r²SCAN run on Ta2Se3 (P21/m) finished: mass density = 9.78 g/cm^3, energy relative to the most stable decomposition products = 19 meV atom⁻¹, cohesive energy per atom = 5.55 eV atom⁻¹, density of states at the Fermi level = 0.38 per eV per atom [experimental value: density 10.04 g/cm³ (Mo2S3 type, X-ray density, X-ray diffraction)]
r²SCAN run on lithium palladium hydride LiPdH (P2₁3, no. 198) finished: mass density = 6.33 g/cm^3, cohesive energy per atom = 3.07 eV atom⁻¹